Calculated properties

Task: estimate the r²SCAN+rVV10 result for W₂Ti₁₃O₃₂ in Fmmm, no. 69.
Answer: E_f -3.18 eV per atom

Q: What does DFT-HSE06 give for MgYPO₂N₂ in Pnma, no. 62?
A: The calculated band-gap energy is 4.53 eV.

Q: What does r²SCAN+rVV10 give for MoTe2OF5 in P-1?
A: The mean atomic volume is 18.9 Å³/atom.

Task: estimate the DFT-r2SCAN result for the MoIn₁₈N₂₀(010) surface in Pmn2₁, no. 31.
Answer: surface energy σ 1.23 J/m²